Calculations on the etch reaction 1/2 Y2O3(s) + 3 CH3OH(g) → Y(OCH3)3(g) + 1.5 H2O(g) of bulk crystalline Y$_2$O$_3$ (space group Ia-3) with RPBE//r2SCAN+rVV10 (remark: only r2SCAN+rVV10 has a lab check's verdict) yield a ΔE$_{rxn}$ per atom removed (overall reaction) of 1.82 eV.